Simulation summary

r2SCAN on r2SCAN+rVV10 geometries predicts that a surface Al atom (bonded to 4 O; 2.4 Å below the adsorbate-free surface's top heavy atom) beside reacted InMe3 (split into C2H6In (on O) and CH3 (on Al)) on pristine surface of amorphous Al₂O₃ (surface coverage 0.90 nm⁻²) (remark: one small patch, and a learned potential made the glass; other products may be lower) has an initial-state Bader charge of Al (no core hole) of 2.48 e and a final-state partial charge on Al from Bader analysis, including the charge of the core hole of 2.93 e.

DFT (r2SCAN) predicts that substitutional Zn on the Al site next to substitutional O on the N site (ZnAl–ON) in AlN (net charge 0 e) has an Al Bader charge averaged over 2 atoms located 3.9 Å from the center of the defect of 2.41 e.